At the vdW-DF3-opt2 level, orthorhombic SrCa₂Te₃ (Immm) shows a lowest optical phonon at the zone centre (negative if imaginary) of 66.21 cm⁻¹.

According to PET-OMat-S (machine-learned potential), tetragonal V₃Cr (P4/mmm) has a lowest optical phonon at the zone centre (negative if imaginary) of 142.8 cm⁻¹.

At the PET-MAD-S 1.6 (machine-learned potential) level, tetragonal Y₅AgIn₄ (P4/mmm) shows a lowest optical phonon at the zone centre (negative if imaginary) of 38.14 cm⁻¹.

At the PBEsol level, cubic HfTiMoNi (F4̄3m) shows a lowest optical phonon at the zone centre (negative if imaginary) of 173.3 cm⁻¹.

According to PBEsol, tetragonal Mg₂Y₃ (P4/mmm) has a lowest optical phonon at the zone centre (negative if imaginary) of 50.66 cm⁻¹.

At the PBEsol level, Sc5Pt4Zn (P4/mmm) shows a lowest optical phonon at the zone centre (negative if imaginary) of 48.62 cm⁻¹.

At the SevenNet-0 (machine-learned potential) level, trigonal PdNi₃In₆ (P3m1) shows a lowest optical phonon at the zone centre (negative if imaginary) of 39.94 cm⁻¹.

At the r2SCAN level, tetragonal SrAgIn₂Sn (I4mm) shows a lowest optical phonon at the zone centre (negative if imaginary) of 48.68 cm⁻¹.

According to PBEsol, monoclinic RuRhTe₄ (P2₁/c) has a lowest optical phonon at the zone centre (negative if imaginary) of 64.07 cm⁻¹.

At the PET-OMAD-S (machine-learned potential) level, monoclinic Mg₂Cd₃STe₄ (Cm) shows a lowest optical phonon at the zone centre (negative if imaginary) of 33.16 cm⁻¹.

According to PET-MAD-S 1.6 (machine-learned potential), monoclinic MgCd₄SeTe₄ (Cm) has a lowest optical phonon at the zone centre (negative if imaginary) of 28.69 cm⁻¹.

According to PBEsol, orthorhombic TaNbMo₂ (Cmm2) has a lowest optical phonon at the zone centre (negative if imaginary) of 97.82 cm⁻¹.